First-principles data

Ga2STe (P-6m2), (0001) plane strained biaxially by +1.5% by r2SCAN+rVV10 (remark: without LO-TO splitting) -> maximum zone-center phonon frequency (no LO-TO splitting) 306 1/cm
AlGaO3 (Cm), (001) plane strained biaxially by -0.5% by SevenNet-l3i5 (machine-learned potential) -> volume 10.2 Å³ per atom
K3Nb2O9Ta (P4mm) by SevenNet-0 (machine-learned potential) -> volume 13.5 Å³ per atom
Ba2FeWO6 (Fm-3m) by MACE-MPA-0 (machine-learned potential) -> Hill shear modulus 18.95 GPa, isotropic Young's modulus in the Voigt–Reuss–Hill (VRH) scheme 53.87 GPa, C11 115.6 GPa, C12 112.5 GPa, C44 55.95 GPa, Hill-averaged Poisson ratio 0.421
La4PdNiO8 (C2/m), at 4.5 GPa by DFT-PBE (remark: not the ground state) -> volume 14.2 Å³ per atom
Co8NbTiW2 (P3m1) by DFT-PBEsol -> enthalpy of formation -0.14 eV atom⁻¹
HfMoS4, 2D sheet, both in-plane lattice constants changed by +2.25% by revTPSS -> workfunction 6.28 eV
LaGa2 (P6/mmm) by DFT-PBEsol -> lowest q = 0 optical phonon frequency ν_opt (minus sign if imaginary) 61.60 1/cm
orthorhombic BaO3Ti, ε_biax = +1% in the (001) plane, all other strains zero by PET-OMAD-S (machine-learned potential) -> energy relative to the unstrained structure 2.744 meV per atom, mean in-plane stress (negative in compression) 3.342 GPa
BiInPbTe4 (I-4m2) by PET-MAD-S 1.6 (machine-learned potential) -> enthalpy of formation -0.26 eV atom⁻¹
CdGeIn2O6 (P-6m2) by MACE-MPA-0 (machine-learned potential) -> volume 13.8 Å³ per atom
CsCl-type AuLi, (111) plane strained biaxially by +2% by MACE-MPA-0 (machine-learned potential) -> energy relative to the unstrained structure 4.519 meV per atom, mean in-plane stress (negative in compression) 2.256 GPa
MgO2Zn (P3m1), ε_[0001] = +3.6%, uniaxial by GW (G0W0 from PBE) -> theoretical band-gap energy 3.28 eV; vs experimental value: Mg0.5Zn0.5O (alloy): band gap = 4.5 eV (film)
Ag3Cu3Sn2 (Pmm2) by DFT-PBEsol -> volume 16.3 Å³ per atom
Ta2TiN3 (P-6) by PET-OMat-S (machine-learned potential) -> lowest q = 0 optical phonon frequency ν_opt (minus sign if imaginary) 154.7 1/cm
In2Ni5TmV4 (P4/mbm) by DFT-PBE -> enthalpy of formation -0.08 eV atom⁻¹
CoSi (Fm-3m) by DFT (r2SCAN) (remark: doubtful: it includes the strain energy of another functional's geometry) -> relative total energy (P213 phase taken as zero) 770.2 meV per atom
Te2Zr (P-3m1) by DFT (LDA) -> volume 27.7 Å³ per atom
Ba2O6SnTi (Pmm2), P = 9 GPa by revPBE (remark: doubtful) -> harmonic mean of the directional hole effective masses 1.099 m0
CRe2SiY (Cmcm), (001) plane strained biaxially by +1% by DFT-PBE -> density of states within about 0.2 eV of the Fermi energy 0.458 states/eV per atom, energy relative to the unstrained structure 2.550 meV per atom, mean in-plane stress (negative in compression) 2.967 GPa
SnGeO4 (Pmn21), +4.5% uniaxial strain along [100] by DFT-PBEsol -> volume 10.9 Å³ per atom
CdO8Sc4Zn (F-43m) by vdW-DF-cx -> volume 12.5 Å³ per atom
CsCl-type RuSi (Pm-3m) by WC (remark: doubtful) -> density of states within about 0.2 eV of the Fermi energy 0.113 states/eV per atom
Te2V, 2D sheet by MACE-MPA-0 (machine-learned potential) -> average two-dimensional elastic modulus E_2D 35.87 N/m